PET-OMat-S (machine-learned potential) gives Ti3Ge in Cmcm a formation energy of -0.4 eV atom⁻¹.
GGA-PBEsol predicts that Al$_{5}$Cu$_{4}$Ir in P4/m, #83 has a formation energy of -0.4 eV atom⁻¹.
r²SCAN predicts that MoIr5 in Cmmm (at 8 GPa) has a density of states within about 0.2 eV of the Fermi energy of 0.664 states/eV per atom.
r²SCAN gives RbInSe in Cmcm (+1% uniaxial strain along [010]) a lowest zone-centre optic mode frequency (negative when imaginary) of 44.16 cm-1.
MACE-MPA-0+D3(BJ) (machine-learned potential) predicts that Br$_{2}$O$_{2}$SmY in Imma, #74 (+1% biaxial strain in the (001) plane, other dimensions held) has a strain energy E$_{s}$ of 2.168 meV atom⁻¹ and a mean in-plane stress (negative in compression) of 1.633 GPa.
SevenNet-l3i5 (machine-learned potential) predicts that AuIn$_{3}$Ta$_{4}$ in P4/mmm, #123 has an elastic constant C$_{44}$ of 41.32 GPa, a VRH Poisson's ratio of 0.426, an aggregate compressional wave velocity V$_{P}$ of 3.694 km s⁻¹, a polycrystalline shear wave velocity of 1.327 km s⁻¹ and a Debye temperature (elastic) of 168.8 K.
r²SCAN predicts that ordered Ca$_{2}$Mg$_{0.5}$Zn$_{0.5}$PAs in Cm, #8 has an ε(0) of 15.
SG4 predicts that Ga$_{2}$HfScTa$_{2}$ in Imma, #74 (remark: doubtful) has a ΔE$_{mix}$ vs. P4/nmm ScTaGa and P4/nmm HfTaGa of 17.62 meV atom⁻¹.
PET-OMat-S (machine-learned potential) gives Ti2AgNiAl2 in P-6m2 an incompressibility of 120 GPa.
BEEF-vdW predicts that Y2PtAu in Amm2 (on the lattice of Y2PtCu) has a density of states within about 0.2 eV of the Fermi energy of 0.628 states/eV per atom and a ⟨v$_{F}$⟩ of 4.393 10⁵ m/s.
PET-OMat-S (machine-learned potential) gives Au$_{3}$Er$_{4}$Li in P4/mmm, #123 (remark: not the ground state) an incompressibility of 60 GPa.
GGA-PBEsol predicts that Sc2GaAl3 in R-3m (remark: without LO-TO splitting) has a highest phonon wavenumber at q = 0 (without LO–TO splitting) of 459 cm-1.
HSE gives AgIrNbPt in Pmmm, #47 a lowest zone-centre optic mode frequency (negative when imaginary) of 102.6 cm-1.
OFR2 gives SrCa3Ge4 in Cm (+1% uniaxial strain along [100]) a density of states within about 0.2 eV of the Fermi energy of 0.386 states/eV per atom.
GGA-PBEsol predicts that W2NbIr in P42/mmc has a formation energy of -0.2 eV atom⁻¹.
optB88-vdW gives ordered MgS$_{0.25}$Te$_{0.75}$ in Cm, #8 a formation energy of -1.1 eV atom⁻¹.
vdW-DF gives HfTaNbC3 in P3m1 (+2.4% biaxial strain in the (11-20) plane, other dimensions held) a density of states within about 0.2 eV of the Fermi energy of 0.301 states/eV per atom.
HSE predicts that Mo2RhPt in Pmmm has a formation energy of -0.3 eV atom⁻¹.
HSE predicts that TaTi$_{2}$W$_{3}$ in P4/mmm, #123 has an incompressibility of 222 GPa.
GGA-PBEsol predicts that AsO$_{4}$Rb$_{2}$Tl in Imm2, #44 (remark: without LO-TO splitting) has a highest phonon wavenumber at q = 0 (without LO–TO splitting) of 779 cm-1.
PET-MAD-S 1.6+D3(BJ) (machine-learned potential) predicts that AgF$_{6}$KPt in P312, #149 has a VRH shear modulus G of 5.44 GPa, a Young's modulus (Voigt–Reuss–Hill average) of 15.14 GPa, an elastic constant C$_{11}$ of 49.17 GPa, an elastic constant C$_{12}$ of 43.78 GPa, an elastic constant C$_{13}$ of 20.42 GPa and an elastic constant C$_{33}$ of 16.01 GPa.
r²SCAN predicts that ordered Sc$_{0.25}$In$_{0.5}$Ga$_{0.25}$N in C2/m, #12 has a crystal density of 7.196 g/cm^3, a nearest-neighbor distance averaged over all atoms of 2.214 angstrom, a unit-cell parameter a of 10.58 angstrom, a b of 3.197 angstrom, a length of lattice vector c of 5.544 angstrom and a cell angle beta (conventional cell) of 99.73 deg.
r²SCAN gives CdCl$_{6}$RhTl in P312, #149 (+1% biaxial strain in the (10-10) plane) a lowest zone-centre optic mode frequency (negative when imaginary) of 31.19 cm-1.
r²SCAN gives AgAu$_{5}$NbS$_{8}$Ta in P-4m2, #115 a reciprocal of the direction-averaged inverse hole effective mass of 0.531 m₀, a highest Gamma-point phonon wavenumber of the calculated cell of 385.4 cm-1 and a ΔE$_{mix}$ vs. P-4m2 Ag$_{6}$TaNbS$_{8}$ and P-4m2 Au$_{6}$TaNbS$_{8}$ of 1.85 meV atom⁻¹.